Computed values

Q: What does r²SCAN+D4 give for Li3Rh (P6/mmm)?
A: The maximum on-site magnetic moment is 0.59 μ_B, the magnetisation μ0M is 0.12 T, the abs((N_↑ − N_↓)/(N_↑ + N_↓)) at EF is 24 % and the min(E_non-FM) − EFM is 6 meV per magnetic atom.

Task: estimate the r²SCAN+rVV10 result for Y2RuI2 (P-3m1).
Answer: maximum on-site magnetic moment 0.06 μ_B, magnetisation μ0M 0.00 T and abs((N_↑ − N_↓)/(N_↑ + N_↓)) at EF 45 %

Task: estimate the r2SCAN meta-GGA result for Rh2CuH2 (I4/mmm).
Answer: maximum on-site magnetic moment 0.32 μ_B, magnetisation μ0M 0.22 T, abs((N_↑ − N_↓)/(N_↑ + N_↓)) at EF 47 % and min(E_non-FM) − EFM 8.6 meV per magnetic atom

Task: estimate the r2SCAN meta-GGA result for RbCu2Si (P-6m2).
Answer: maximum on-site magnetic moment 0.04 μ_B, magnetisation μ0M 0.02 T and abs((N_↑ − N_↓)/(N_↑ + N_↓)) at EF 14 %